Calculated properties

Y2RhPd [Fm-3m], (110) surface, 7.3 Å film by SevenNet-0 (machine-learned potential) => surface energy 0.9 J/m2
TiRhP(101̄0) surface [P6̄2m, #189], 5.4 Å slab by r²SCAN (remark: doubtful: the cell's symmetry or starting geometry may have kept it from a lower structure) => ionization energy 3.8 eV
Lu₂Si₂O₇ [P2₁/c, #14], neutral oxygen monovacancy (site 3 of 4), supercell of 44 atoms by HSE => mean outward shift of the defect site's first shell of neighbours -0.019 Å, largest shift of a host atom 0.661 Å
Ir₂PdSn₄ [R3̄m, #166], lead-for-tin substitution (6-fold site), on 1 of 16 sublattice sites by GGA-PBEsol => density of states within about 0.4 eV of the Fermi level 0.428 states/eV per atom
Al4In2N5As [P1] by MACE-MPA-0 (machine-learned potential) => longitudinal speed of sound in a polycrystal 6.886 km/s, transverse speed of sound in a polycrystal 3.684 km/s, elastic Debye temperature 510.8 K
YbAg₂Si₂ [I4/mmm, #139], lead-for-silver substitution, on 1 of 10 sublattice sites by HSE12s (remark: doubtful) => density of states within about 0.4 eV of the Fermi level 0.221 states/eV per atom
tetragonal PbTiO3 [P4mm] by TASK => median energy of the optical transitions 7.737 eV
UCoP2 [P4/nmm], (100) surface, 5.5 Å film by GGA-PBEsol => surface energy 1.9 J/m2
Na3FeF6 [P21/c], neutral Fe vacancy, 40-atom cell by HISS => calculated gap between filled and empty levels 1.912 eV, net spin moment of the cell 12 μB, largest spin moment on one atom 3.461 μB
Ni₄Al [C2/m, #12], silicon-for-aluminum substitution, on 1 of 6 sublattice sites by HSE => density of states within about 0.4 eV of the Fermi level 0.676 states/eV per atom
Na₃H₂I(100) surface [Immm, #71], 8.6 Å slab by MACE-MPA-0 (machine-learned potential) => surface energy 0.3 J/m2
NbIr₈(110) surface [I4/mmm, #139], 11.6 Å slab by LDA => work function 5.2 eV
NaHf₂N₃ [P3̄m1, #164], oxygen-for-nitrogen substitution (3-fold site), with 3.7% oxygen by r2SCAN+rVV10 => calculated widest gap near the Fermi level 2.204 eV, calculated gap between filled and empty levels 0.000 eV
Ag₄CuZn₅ [P4/mmm, #123] by HSE => density of states within about 0.2 eV of the Fermi level 0.220 states/eV per atom
RbKCdO2 [I4mm], (110) surface, 11.3 Å film by r²SCAN => electron affinity 2.0 eV
1T-VSe₂, bismuth-for-selenium substitution, on 1 of 18 sublattice sites by r2SCAN+D3(BJ) (remark: doubtful: the cells may differ in a second way, such as a distortion that only some of them made, so their differences needn't come from the stated change) => substitution energy 1.1 eV